Calculated properties

Ag₄Se (I4/m)
functional: r²SCAN+rVV10
average volume per atom: 18 A^3/atom

rhodium orthovanadate (Cmmm)
functional: DFT-r2SCAN
average volume per atom: 10 A^3/atom

Ru4B (P-6m2)
functional: DFT-r2SCAN
ρ_calc: 11.34 g cm⁻³
energy relative to competing phases: 49 meV/atom
cohesive energy of the solid: 6.37 eV/atom
Fermi-level density of states: 0.65 per eV per atom

GaAlO3 (R3c)
functional: DFT-r2SCAN
bulk elastic modulus: 244 GPa